Computed values

- triclinic Cr₂Na₂O₇(011) slab (P1̄, triclinic), O-terminated, with O and 2 O beneath, from the bulk band edges: r²SCAN electron affinity χ 5.1 eV
- alpha-Sr2V2O7 (P-1), (010) surface, ending in O over 2 O, from the bulk band edges: r²SCAN electron affinity χ 4.0 eV
- rhombohedral Cu₃SeTaTe₃(101̄1) slab (R3m, rhombohedral), terminated by a half-occupied layer of Cu, with 2 Te beneath, from the bulk band edges: r2SCAN+rVV10 electron affinity χ 3.1 eV
- Ag2Al2Te3S (C2), (11-1) surface, ending in AlTe over Te, from the bulk band edges: r2SCAN+rVV10 electron affinity χ 3.8 eV
- samsonite (Ag₄MnS₆Sb₂), (001) surface, S-terminated, with Sb beneath, from the bulk band edges: HSE06 electron affinity χ 4.1 eV
- trigonal Mo₂O₈ScTl(101̄0) slab (P3̄m1, trigonal), terminated by O (out of MoO₂), with MoO (out of MoO₂) and 2 O beneath, from the bulk band edges: HSE06 electron affinity χ 5.0 eV
- double perovskite Ca₂InO₆Os(001) slab, terminated by 2 O, with InOs beneath, from the bulk band edges: HSE06 electron affinity χ 3.5 eV
- MgTiIrAl (F-43m), (110) surface, ending in MgTiIrAl over MgTiIrAl, from the bulk band edges: r²SCAN electron affinity χ 3.1 eV
- monoclinic C₇Y₄(001) slab (P2₁/c, monoclinic), Y-terminated, with 2 C beneath, from the bulk band edges: HSE06 electron affinity χ 2.1 eV
- hexagonal Rb₂Se₂(101̄0) slab (P6̄2m, hexagonal), Rb-terminated, with 2 Se, Rb and Rb₂Se₂ beneath, from the bulk band edges: r2SCAN+rVV10 electron affinity χ 2.6 eV
- tetragonal C₁₂H₁₆AgBF₄N₄O₂(110) slab (P4̄, tetragonal), terminated by H (out of HF), with N, C, CH and H₂N beneath, from the bulk band edges: r2SCAN+rVV10 electron affinity χ 1.5 eV
- NaCl-type SSr(110) slab, SSr-terminated, with SSr beneath, from the bulk band edges: HSE06 electron affinity χ 1.8 eV
- trigonal ordered Cd₀.₅Zn₀.₅Se₀.₅S₀.₅(101̄2) slab (P3m1, trigonal), terminated by a half-occupied layer of S, with Zn beneath, from the bulk band edges: r²SCAN electron affinity χ 4.9 eV
- double perovskite O₆SbSr₂Y(010) slab, O-terminated, with O and SrO beneath, from the bulk band edges: r²SCAN electron affinity χ 1.8 eV
- triclinic Ba₅Mo₂N₇(111) slab (P1̄, triclinic), Ba-terminated, with Ba, N, N, N, 2 Ba, BaN, N, N and Mo beneath, from the bulk band edges: HSE06 (remark: The ionisation energy lies outside the usual range, so it may be wrong) electron affinity χ -0.1 eV
- tetragonal BeSb₂Si(101) slab (I4̄2d, tetragonal), terminated by a half-occupied layer of Sb, with Be beneath, from the bulk band edges: r2SCAN+rVV10 electron affinity χ 3.9 eV
- hexagonal Ba₃O₉Ru₂Zn(0001) slab (P6₃/mmc, hexagonal), terminated by a half-occupied layer of Zn, with 3 O beneath, from the bulk band edges: HSE06 electron affinity χ 2.8 eV
- TlBi2Cl7 (P-1), (100) surface, ending in Cl over Tl (out of TlCl) and Cl, from the bulk band edges: r2SCAN+rVV10 electron affinity χ 3.9 eV
- monoclinic NSbSr₂Zn(001) slab (P2₁/m, monoclinic), Sr-terminated, with Sb beneath, from the bulk band edges: HSE06 electron affinity χ 1.6 eV
- tetragonal AlMoO₆Sr₂(110) slab (I4/mmm, tetragonal), AlMoO₄-terminated, with Sr₂O₂ beneath, from the bulk band edges: r2SCAN+U electron affinity χ 4.0 eV
- rhombohedral ordered Mg₀.₇₅Zn₀.₂₅O(011̄8) slab (R3̄m, rhombohedral), Mg₃ZnO₄-terminated, with Mg₃ZnO₄ beneath, from the bulk band edges: HSE06 electron affinity χ 0.8 eV
- rhombohedral ordered Ba₀.₅Sr₀.₅Te₀.₅Se₀.₅(101̄1) slab (R3m, rhombohedral), terminated by a half-occupied layer of Ba, with Te beneath, from the bulk band edges: HSE06 electron affinity χ 1.9 eV
- orthorhombic La₄LiNiO₈(131) slab (Cmmm, orthorhombic), terminated by a half-occupied layer of O, with 2 La beneath, from the bulk band edges: HSE06 electron affinity χ 2.7 eV
- tetragonal BeCd₄S₅(100) slab (I4̄, tetragonal), S-terminated, with Cd and Cd beneath, from the bulk band edges: r²SCAN electron affinity χ 5.3 eV